Simulation summary

compound	system	functional	remark	Ga-S distance (Ga with 4 neighbors) [Å]	shortest Ga-Se distance (Ga with 4 neighbors) [Å]	longest Ga-Se distance (Ga with 4 neighbors) [Å]	shortest Ga-S distance (Ga with 6 neighbors) [Å]	longest Ga-S distance (Ga with 6 neighbors) [Å]	shortest Ga-Se distance (Ga with 6 neighbors) [Å]
α-In2Se3-type monolayer Ga2SSe2 (Se-Ga-S-Ga-Se, bottom to top)	transition state of coherent polarization reversal at fixed lattice	r2SCAN+rVV10	not checked against measurements	2.19	2.43	2.46	2.28	3.09	2.44